{"compound": "Cs₂SnCl₂I₂", "space_group": "I4/mmm, No. 139", "system": "(100) face, 11.1 Å thick layer", "method": "DFT (PBEsol)", "conduction band minimum below the vacuum level [eV]": 2.91}
{"compound": "InRhF₆", "space_group": "C2/m, No. 12", "system": "2D sheet, 2 layers thick", "method": "SCAN", "conduction band minimum below the vacuum level [eV]": 5.41}
{"compound": "BaSrMgAs₂", "space_group": "Cmc2₁, No. 36", "system": "(100) face, 4.5 Å thick layer", "method": "HSE06 hybrid DFT", "conduction band minimum below the vacuum level [eV]": 1.46}
{"compound": "Cs₅CuBi₂", "space_group": "R3̄m, No. 166", "system": "(101̄0) face, 5.6 Å thick layer", "method": "r2SCAN meta-GGA", "remark": "doubtful: the run may have ended in a false, metastable or unconverged electronic or spin state", "conduction band minimum below the vacuum level [eV]": 1.60}